First-principles data

As4Se3 (R-3m) | r2SCAN+rVV10 | total magnetic moment per atom 0.00 μ_B/atom
Ho2Ir3Ga9 (Cmcm) | r2SCAN (remark: 4f moments left out) | total magnetic moment per atom 0.00 μ_B/atom
NaSi2N3 (Cmc2_1) | HSE06+D3 | total magnetic moment per atom 0.00 μ_B/atom
YMgAg (P-62m) | r2SCAN | total magnetic moment per atom 0.00 μ_B/atom
TiTaMo (C2/m) | r2SCAN | total magnetic moment per atom 0.00 μ_B/atom
HfTi3 (P6_3/mmc) | r2SCAN+rVV10 | total magnetic moment per atom 0.00 μ_B/atom
Ba3MgNb2O9 (P-3m1) | r2SCAN | total magnetic moment per atom 0.00 μ_B/atom
Bi3InTe6 (R3m) | r2SCAN+rVV10 | total magnetic moment per atom 0.00 μ_B/atom